Simulation summary

PBEsol gives a (0 0 1)-oriented NiSrO3 surface in Pnma (film 10.7 angstroms in thickness) a work function Φ of 5.86 eV.

MS1 gives a (1 1 0)-oriented InLa3Mg2 surface in P4/mmm (film 11.0 angstroms in thickness) a work function Φ of 3.16 eV.

HSE06 predicts that a slab model of the (110) surface of Ru2TiGe (thickness ≈ 8 Å, Pb substituted for the outermost Ge) has a work function Φ of 4.12 eV.

PBEsol gives a (1 1 0)-oriented ordered W0.4Mo0.6 surface in I4/mmm (film 8.9 angstroms in thickness) a work function Φ of 4.81 eV.